LDA (VWN) run on ZrS (P4/nmm), +2% biaxial strain in the (001) plane (remark: doubtful) finished: mean Fermi velocity = 4.926 10⁵ m/s
r²SCAN run on LiIr₃ (P4/mmm) finished: mean Fermi velocity = 4.873 10⁵ m/s, Drude plasma energy (mean over directions) = 6.519 eV, Drude plasma energy (in the basal plane) = 7.041 eV, Drude plasma energy (along c) = 5.324 eV, resistivity times mean free path, ρλ (mean over directions) = 7.074 10⁻¹⁶ Ω m², resistivity times mean free path, ρλ (in the basal plane) = 6.338 10⁻¹⁶ Ω m²
HSE06 run on AgSnSb2 (Cmmm) finished: mean Fermi velocity = 9.216 10⁵ m/s
BEEF-vdW run on InZnPtTi (F4̄3m) finished: mean Fermi velocity = 3.379 10⁵ m/s
HSE12s run on TaNbAu2 (P4/mmm), on the lattice of TaNbPd2 (remark: doubtful) finished: mean Fermi velocity = 5.272 10⁵ m/s
optB88-vdW run on Cu₂ZrCa (P4/mmm), at the lattice parameters of CaZrIr₂ (remark: doubtful) finished: mean Fermi velocity = 3.345 10⁵ m/s
r²SCAN run on AlCuW₂ (Pmmm) (remark: doubtful) finished: mean Fermi velocity = 4.574 10⁵ m/s
PBEsol run on Sn₂AsTe (R3̄m) (remark: doubtful) finished: mean Fermi velocity = 7.049 10⁵ m/s